Formula & Space group & Case & Functional & Remark & Result \\
\hline
TlAuS$_{2}$ & P4/mbm, no. 127 & gallium on the thallium site (Ga$_{Tl}$), substitution level 1/8 & optB88-vdW & - & computed gap between filled and empty levels 0.000 eV \\
H$_{3}$CuZnO$_{3}$Cl & P2$_{1}$/m, no. 11 & neutral hydrogen interstitial (H$_{i}$), cell size N$_{atoms}$ = 36 & HSE & - & computed gap between filled and empty levels 1.242 eV; net spin moment of the cell 3 μB; largest spin moment on one atom 0.768 μB \\
SnBa$_{3}$O & Imma, no. 74 & nitrogen on the oxygen site (N$_{O}$), substitution level 1/6 & HSE & - & computed gap between filled and empty levels 0.000 eV \\
ordered In$_{0.875}$Ga$_{0.125}$As$_{0.875}$Sb$_{0.125}$ & Cm, no. 8 & neutral gallium interstitial (Ga$_{i}$), cell size N$_{atoms}$ = 32 & HSE & - & computed gap between filled and empty levels 0.000 eV \\
CuGe$_{2}$P$_{3}$ & Cc, no. 9 & boron on the germanium site (B$_{Ge}$) (site 1 of 2), substitution level 1/12 & GGA-PBEsol & - & computed gap between filled and empty levels 0.000 eV \\
VNbO4 & Pmma & - & HISS & - & computed gap between filled and empty levels 2.644 eV; largest spin moment on one atom 1.561 μB \\
Pb4Se3Te & P4/mmm & Bi substituting for Te, 1 in 4 & MS1 & doubtful: the moment doesn't fit the electron count, so bands are partly filled on this k-mesh & computed gap between filled and empty levels 0.000 eV \\
Tl$_{2}$BaS$_{2}$ & R-3m, no. 166 & cadmium on the thallium site (Cd$_{Tl}$), substitution level 1/14 & B1WC & - & computed gap between filled and empty levels 0.839 eV; net spin moment of the cell 1 μB; largest spin moment on one atom 0.131 μB \\